Calculated properties

Compound  Symmetry  System  Theory  Remark  Result
AsGa$_2$AlP$_4$  P-4m2  -  PBEsol  -  E$_f$ -0.15 eV/atom
MgFeF$_4$  Cmmm  uniaxial strain ∥ [001]: -2.25%, transverse dimensions constant  PBEsol  without LO-TO splitting  highest Γ-point phonon frequency 526 cm⁻¹
CaCo$_{11}$O$_{16}$  P-4m2  -  PBE+U  -  E$_f$ -1.51 eV/atom
Si3GeO8  C2  -  PBEsol  -  hole effective mass (harmonic mean over directions) 2.381 m0